First-principles data

When a 2D sheet of Ga₃Te₂Se is calculated with BLYP, the E_mix (reference: GaTe and GaSe sheets of the same type) is 7.571 meV atom⁻¹.